Simulation summary

free-standing TiO2(110) thin film (rutile, P42/mnm, 6 cation layers), Zn-doped on Ti sites in a 2×1 cell, 1 Zn and 1 O vacancy per 38 Å² cell, bare, dopants in the outermost cation layer by r2SCAN+rVV10 (remark: this method missed its lab check) -> segregation energy relative to the film midplane, with E_seg < 0 meaning segregation is favourable -0.422 eV per Zn